DFT results

| Crystal | Space group | Method | Electron effective mass [m_e] |
|---|---|---|---|
| Ba2SiS4 | P21/m | r2SCAN+SOC | 0.94 |